Simulation summary

non-crystalline SiBCN with 8 atom % H (represented by Si28B24N54C8H10), reaction Si-C + CH3OH → Si-OCH3 + H-C of one molecule with one Si-C bond, at one 1.77 Å bond picked for a low product, with the attacked Si bonded to 2 N and 1 C, and the leaving C to 1 B and 2 Si at angles of 110° and 117° to the bond by PBE0-D3(BJ) on r2SCAN+rVV10 geometries (remark: the same calculation in r2SCAN+rVV10 missed its lab check on reaction energies; the glass is a bond-switching model; other bonds change too; this glass's gap and easiest reactions may be those of defects; the molecule splits at another bond first; the attacked bond doesn't fully break) → overall reaction energy from the free gas molecule and guest-free glass to the product (negative if downhill) -3.10 eV
reaction Si3H8* + F* → SiH3SiH2SiH2* + HF* on Si/Ti-terminated C54-TiSi2(131) (axes a < b < c) by optB88-vdW//rev-vdW-DF2 (remark: not checked against measurements; a bond is so stretched that an adsorbate may be little more than its pieces) → energy change of the surface reaction, each species adsorbed on its own 0.86 eV